First-principles data

[r2SCAN meta-GGA] Hf located at the Σ5 (001) twist grain boundary of fcc Cu, solute swapped for a Cu atom 1.1 Å from the plane of the boundary, one per 0.64 nm² of boundary area (remark: this method missed its lab check; may depend strongly on the coverage): solute segregation energy, referenced to a substitutional site in bulk Cu (negative values favour segregation) = -0.44 eV